DFT results

Compound, System, Method, net Bader charge on N in the ground state [e], Bader charge difference Δq of N (defective minus pristine crystal) [e]
beta-silicon nitride, "nitrogen-on-silicon antisite defect (N_Si), charge -3, atom: N with 2 Si at 1.61 Å, 1.9 Å from the defect", r2SCAN, -2.21, 0.10